DFT results

rev-vdW-DF2 predicts that surface-bound CH3 on the Si-terminated (112) plane of tetragonal-phase WSi2 (in-plane cell area 1.24 nm²) (remark: not checked against measurements; the surface itself rearranges) has a mean adsorption energy per adsorbate (negative if bound) (6.4 per nm²) of -2.47 eV, a mean adsorption energy per adsorbate (negative if bound) (8.0 per nm²) of -2.27 eV and a mean adsorption energy per adsorbate (negative if bound) (9.6 per nm²) of -2.09 eV. r2SCAN+rVV10 predicts that F adsorbed on clean Ge(100)-p(2×2) with tilted dimers, 4.7 atoms/nm² (surface area of 1.28 nm² per cell) has a mean Bader charge before the modification (surface Ge bonded to 1 F of the added atoms) of 0.07 e, a mean Bader charge after the modification (surface Ge bonded to 1 F of the added atoms) of 0.70 e, a mean length of the intact back bonds to Ge before the modification (surface Ge bonded to 1 F of the added atoms) of 2.500 Å and a mean length of the intact back bonds to Ge after the modification (surface Ge bonded to 1 F of the added atoms) of 2.473 Å. transition-state theory on optB88-vdW//r2SCAN+rVV10 (no better than guessing on published processes) predicts that the initial uptake of MoCl5 after the inhibitor butylphosphonic acid (100 Pa; a full layer wherever it stays) on bare Mo(110) versus amorphous TiO2 with 4.1 OH per nm² (precursor at 10 Pa) (remark: r2SCAN+rVV10 missed its lab check on sticking probabilities; first steps on ideal surfaces, not a film's selectivity; one patch of a glass that a learned potential made; the limits are for a further step that takes 1 s or no time; this approach missed its lab check on selectivity) has a lower limit of log10 of the uptake rate on Mo(110) over that on TiO2 (250 °C) of -34.9 and a upper limit of log10 of the uptake rate on Mo(110) over that on TiO2 (250 °C) of 4.0. DFT-HSE06 gives amorphous indium zinc oxide (1:1 In:Zn) with one O replaced by Cl (in place of an O atom that was bonded to four In atoms at 2.08, 2.09, 2.26 and 2.33 Å) (remark: a learned potential made the glass; not checked against measurements; one site in one model; includes a lasting rearrangement of the glass) a reaction energy of filling the O vacancy (negative if favourable) (from ½Cl2, charge +2 when empty and +1 when filled, Fermi level at the conduction band minimum) of -0.91 eV.